DFT results

crystalline Au₃Cu/a-Al₂O₃ stack | r²SCAN (remark: a learned potential made the glass; this method failed its lab check) | effective metal work function: 5.061 eV
Sn3Mo on amorphous Al2O3 | r²SCAN (remark: a learned potential made the glass) | Φ_m,vac (separated metal slab): 4.270 eV | unrelaxed interfacial separation energy per unit area: 0.400 J/m2
Ru₂Si/Si(111), with Ge segregation | r²SCAN with HSE06 band edges (remark: this method failed its lab check) | n-SBH: 0.64 eV | p-SBH: 0.48 eV
Pm3̄m BaNbO₃(110)/Pbcn MgTe₂O₅(110) | r²SCAN+rVV10 with HSE06 band edges (remark: this method failed a lab check: a barrier's change between two metals on one substrate) | n-SBH: 0.89 eV | p-SBH: 2.39 eV